{"compound": "alpha-Al2O3", "space_group": "R-3c", "system": "Pt on Al's site, charge 0, spin 1/2, about C1 symmetry, nucleus: O with 3 Al at 1.81 to 1.96 Å and 1 Pt at 2.19 Å, 2.19 Å from the atom with the most spin", "method": "PBEsol on HSE06 geometries", "isotropic ¹⁷O hyperfine coupling a [MHz]": -90.0, "axial ¹⁷O hyperfine coupling b (A∥ = a + 2b) [MHz]": -27.0, "quadrupole coupling eQVzz/h of ¹⁷O [MHz]": 2.17, "net spin on the atom (in its Voronoi cell) [electrons]": 0.165}
{"compound": "baddeleyite-type HfO2", "system": "Zr-W pair (ZrHf–WHf), charge 0, spin 1, about C1 symmetry, nucleus: O with 1 W at 2.13 Å and 3 Hf at 2.14 to 2.25 Å, 2.13 Å from the atom with the most spin", "method": "PBEsol on HSE06 geometries", "isotropic ¹⁷O hyperfine coupling a [MHz]": 0.01, "axial ¹⁷O hyperfine coupling b (A∥ = a + 2b) [MHz]": -2.73, "quadrupole coupling eQVzz/h of ¹⁷O [MHz]": -2.00, "net spin on the atom (in its Voronoi cell) [electrons]": 0.064}
{"compound": "beta-Ga2O3", "system": "Au at the Ga position (AuGa), charge +1, spin 1/2, on the Ga site with 6 O at a mean 2.00 Å, about C1 symmetry, nucleus: O with 2 Ga at 1.84 to 1.93 Å and 1 Au at 2.18 Å, 2.18 Å from the atom with the most spin", "method": "r2SCAN on HSE06 geometries", "remark": "in a test radical the isotropic part was over 25% off the all-electron value", "isotropic ¹⁷O hyperfine coupling a [MHz]": -102, "axial ¹⁷O hyperfine coupling b (A∥ = a + 2b) [MHz]": -45.0}
{"compound": "rock-salt MgO", "system": "Sc-Al pair (ScMg–AlMg), charge +1, spin 1/2, about C2v symmetry, nucleus: O with 1 Al at 1.96 Å and 5 Mg at 2.10 to 2.23 Å, 4.62 Å from the atom with the most spin, mean of 2 alike", "method": "PBEsol on HSE06 geometries", "isotropic ¹⁷O hyperfine coupling a [MHz]": -23.2, "axial ¹⁷O hyperfine coupling b (A∥ = a + 2b) [MHz]": -0.14, "quadrupole coupling eQVzz/h of ¹⁷O [MHz]": -1.53, "net spin on the atom (in its Voronoi cell) [electrons]": 0.005}